We ran GGA-PBEsol on L12 ZnPt3 and found that its density is 18.58 g/cm³ and its states at Fermi level is 0.90 per eV per atom.

When AlRu2La2 (P21/c) is calculated with r2SCAN meta-GGA, the formation energy is -0.46 eV per atom.

When the (0 0 1) surface plane of Pd6K2Sb (C2/m) is calculated with r2SCAN meta-GGA, the surface energy is 0.72 J/m².

We ran GGA-PBE on Al2CaGe2 (P-3m1) and found that its density is 3.63 g/cm³, its energy above competing phases is -94 meV/atom, its cohesive energy is 3.64 eV/atom and its states at Fermi level is 0.12 per eV per atom.

When SnPt2Mg2Si (I-42d) is calculated with r2SCAN meta-GGA, the computed band gap is 0.00 eV.

When La2Li3P3 (R-3m) is calculated with r2SCAN meta-GGA, the computed least direct gap is 0.81 eV.

We ran r2SCAN+D4 on TaSeS (P3m1) and found that its formation energy is -1.08 eV per atom.

When Cu2Ca (Imma) is calculated with GGA-PBE, the net magnetic moment is 0.00 μB per atom.